CdZn3SeTe3 (Amm2) by DFT-HSE06 => a-axis lattice constant 4.350 Å, cell length b 8.669 Å, cell length c 12.30 Å, mass density 5.516 g/cm^3, mean nearest-neighbour (NN) spacing 2.592 Å, average distance d_avg from Te to the 4 nearest atoms 2.688 Å